AlN(0001) (0.75 ML OH and 0.25 ML H2O filling the Al top sites) + 2.0 HCl adsorbed per nm², 1.00 nm² surface cell by r²SCAN+rVV10 (remark: a rebuilt layer, which a real surface needn't reach; from a provisional projection; the polar slab has an unscreened field; the starting surface has a lower form) → ⟨ICOHP⟩ of Cl–Al bonds, added Cl bound to 1 Al -7.39 eV, ICOBI_avg (Cl–Al) for added Cl with 1 Cl–Al bonds 0.87